InTe, freestanding sheet, biaxial in-plane strain ε = +2%
functional: PW91
conduction band minimum below the vacuum level: 4.36 eV